Simulation summary

[LDA] GaAl2Sb3 in P3m1, #156, 17% unlike-species pairs, P3m1 ordering (remark: doubtful: it includes the strain energy of another functional's geometry): configurational energy (P63mc ordering taken as zero) = -0.957 meV atom⁻¹
[PBEsol+D3(BJ)] Ga2TeS in P-6m2, #187, 0% unlike-species pairs, P3m1 ordering (remark: doubtful: it includes the strain energy of another functional's geometry): configurational energy (P63mc ordering taken as zero) = -3.082 meV atom⁻¹
[HSE] HfTiAsSb in P3m1, #156, 12% unlike-species pairs, P3m1 ordering (remark: doubtful: it includes the strain energy of another functional's geometry): configurational energy (P63mc ordering taken as zero) = -58.59 meV atom⁻¹
[HSE06+D3] Ga2TeSe in P-3m1, #164, 17% unlike-species pairs, P-3m1 ordering: configurational energy (P63mc ordering taken as zero) = -0.142 meV atom⁻¹
[r2SCAN50] Ga4SbAs3 in Cmc21, #36 (remark: doubtful: it includes the strain energy of another functional's geometry): configurational energy (P63mc ordering taken as zero) = 3.985 meV atom⁻¹
[rSCAN] antimony selenobromide in P3m1, #156, 25% unlike-species pairs, P3m1 ordering (remark: doubtful: it includes the strain energy of another functional's geometry): configurational energy (P63mc ordering taken as zero) = 171.5 meV atom⁻¹